Simulation summary

compound & symmetry & method & calculated lowest direct bandgap [eV] \\
\hline
PbBi2S4 & R-3m & rev-vdW-DF2 & 0.670 \\